Simulation summary

SOGGA gives Pb substituting for V in V2AlC MAX phase (space group P63/mmc) (6.25% Pb) a density of states within about 0.4 eV of the Fermi level of 0.548 states/eV per atom.

r2SCAN meta-GGA gives the (001) surface plane of Sr2In2Al (space group C2/m, no. 12) (10.5 Å film) a surface energy of 0.65 J/m2.

r2SCAN meta-GGA predicts that Ag substituting for Ir in Ir2ZnAl (space group P4/mmm) (1 in 16) has a density of states within about 0.4 eV of the Fermi level of 0.234 states/eV per atom.

DFT-LDA predicts that InAlS3 (space group Cmc21) has a hole mass (harmonic mean over directions) of 0.972 m_e.

mTASK gives G-phase MnAl12 a density of states within about 0.4 eV of the Fermi level of 0.236 states/eV per atom.

N12 gives the neutral Sn_i defect in CuRh2Sn2 (space group Pmma, no. 51) (30-atom cell) a density of states within about 0.4 eV of the Fermi level of 0.458 states/eV per atom.

GGA-PBEsol predicts that the Hf_Ta defect in Ta2NbIn2Se6 (space group C2, no. 5) (1 in 6) has a density of states within about 0.4 eV of the Fermi level of 0.355 states/eV per atom.

vdW-DF2 gives a (11-20) surface slab of TiZnGa (about 8 Å thick, with In for the outermost Ga) a density of states within about 0.2 eV of the Fermi level of 0.704 states/eV per atom.

GGA-PBEsol gives the Mn_Pd defect in L12 Pd3Sn (1 in 24) (remark: doubtful: the moment doesn't fit the electron count, so bands are partly filled on this k-mesh) a net spin moment of the cell of 4.111 μB and a largest spin moment on one atom of 3.864 μB.

PET-MAD-S 1.6+D3(BJ) (machine-learned potential) gives the neutral Va_Bi defect in ScPb2BiO6 (space group P21/c, no. 14) (40-atom cell, from the pure elements) a formation energy of 5.77 eV.

optB88-vdW gives the (101) surface of HfSb2 (space group I4/mcm) (11.3 Å film) (remark: doubtful: it includes the strain energy of another functional's geometry) a surface energy of 1.12 J/m2.

GGA-PBEsol gives the neutral Sn_Pd defect (site 4 of 5) in Pd14SnSb (space group P4/mmm, no. 123) (32-atom cell) a density of states within about 0.4 eV of the Fermi level of 0.830 states/eV per atom.